DFT results

GeSi2O6 in C2, +0.8% biaxial strain in the (100) plane / PBEsol (remark: doubtful) / reciprocal of the direction-averaged inverse hole effective mass 3.594 mₑ
Sr2FeH6 in #225 / PBE / volume per atom 11 A^3/atom
CrFe3Si4 in #146 / PBEsol / density of states within about 0.2 eV of the Fermi energy 0.756 states/eV per atom / spin polarization ratio near the Fermi energy -9.74 % / largest single-site spin moment (m_max) 0.627 Bohr magnetons
β-brass (CuZn) / PBEsol / formation enthalpy -0.1 eV/atom; vs measured: formation enthalpy -23.45 kJ/mol, or -0.1215 eV/atom (β′, 298 K)
Cd3ZnS4 in #6, ε_biax = +1% in the (001) plane / Stillinger-Weber (force field) / volume per atom 24 A^3/atom
SnGeO4 in #113 / WC / effective mass of electrons 0.17 mₑ
ZrVP2Cl2, freestanding sheet, lattice parameters set to ZrVAs2Cl2 values / revPBE / magnetization M 0.2 μ_B/atom
InCuSc2O4 in #187 / PET-OMAD-S (machine-learned potential) / volume per atom 13 A^3/atom